{"formula": "GeRu₃", "sg": "Pm3̄m", "xc": "HSE06", "elastic constant C44 [GPa]": 56.30, "largest spin moment on one atom [μB]": 1.337, "Poisson's ratio (Hill average)": 0.426, "longitudinal speed of sound in a polycrystal [km/s]": 5.099, "transverse speed of sound in a polycrystal [km/s]": 1.830, "elastic Debye temperature [K]": 256.2}
{"formula": "O₃Se", "sg": "R3̄c", "xc": "PBEsol", "elastic constant C44 [GPa]": 190.3, "Poisson's ratio (Hill average)": 0.125, "longitudinal speed of sound in a polycrystal [km/s]": 7.312, "transverse speed of sound in a polycrystal [km/s]": 4.787, "elastic Debye temperature [K]": 731.2}
{"formula": "C₂Cd₂TaTi₃", "sg": "P3m1", "case": "on the lattice of Ti3TaIn2C2", "xc": "PET-MAD-S 1.6 (machine-learned potential)", "elastic constant C44 [GPa]": 66.09, "Poisson's ratio (Hill average)": 0.258, "longitudinal speed of sound in a polycrystal [km/s]": 5.381, "transverse speed of sound in a polycrystal [km/s]": 3.072, "elastic Debye temperature [K]": 411.5}
{"formula": "B₆MgTi₂", "sg": "P6/mmm", "xc": "PET-OMat-S (machine-learned potential)", "elastic constant C44 [GPa]": 191.0, "Poisson's ratio (Hill average)": 0.129, "longitudinal speed of sound in a polycrystal [km/s]": 11.45, "transverse speed of sound in a polycrystal [km/s]": 7.475, "elastic Debye temperature [K]": 1179}
{"formula": "K2GeI6", "sg": "I4/m", "xc": "SevenNet-l3i5 (machine-learned potential)", "remark": "doubtful: the cell is unstable against strain in DFT", "elastic constant C44 [GPa]": 2.12, "Poisson's ratio (Hill average)": 0.371, "longitudinal speed of sound in a polycrystal [km/s]": 1.688, "transverse speed of sound in a polycrystal [km/s]": 0.764, "elastic Debye temperature [K]": 74.09}
{"formula": "MoNi4", "sg": "R-3m", "xc": "MACE-MPA-0 (machine-learned potential)", "elastic constant C44 [GPa]": 79.93, "Poisson's ratio (Hill average)": 0.342, "longitudinal speed of sound in a polycrystal [km/s]": 5.885, "transverse speed of sound in a polycrystal [km/s]": 2.886, "elastic Debye temperature [K]": 421.6}
{"formula": "Ba₂CoPtSb₂", "sg": "P6̄m2", "xc": "MACE-MPA-0 (machine-learned potential)", "elastic constant C44 [GPa]": 20.83, "Poisson's ratio (Hill average)": 0.313, "longitudinal speed of sound in a polycrystal [km/s]": 3.250, "transverse speed of sound in a polycrystal [km/s]": 1.694, "elastic Debye temperature [K]": 182.1}
{"formula": "Co₃Ni₄Pt₃", "sg": "P3m1", "xc": "MACE-MPA-0 (machine-learned potential)", "elastic constant C44 [GPa]": 36.59, "Poisson's ratio (Hill average)": 0.361, "longitudinal speed of sound in a polycrystal [km/s]": 4.848, "transverse speed of sound in a polycrystal [km/s]": 2.261, "elastic Debye temperature [K]": 324.5}